Calculated properties

baddeleyite-type hafnium(IV) oxide, Br_O center, charge 0, spin 1/2, on the O site with 3 Hf at a mean 2.08 Å, about C1 symmetry, nucleus: Hf with 7 O at 2.04 to 2.28 Å, 3.05 Å from the atom with the most spin
functional: DD-PBE0 on HSE06 geometries
local spin population from Voronoi analysis: 0.175 electrons

4H-carborundum, P_Si–Be_Si pair, 4H polytype, charge 0, spin 1/2, on the hexagonal site of Si and the quasi-cubic site of Si, about C1 symmetry, nucleus: Si with 4 C at 1.86 to 1.90 Å, 1.86 Å from the atom with the most spin, the 3rd highest in isotropic coupling's size of 3 such
functional: PBEsol on HSE06 geometries
local spin population from Voronoi analysis: 0.006 electrons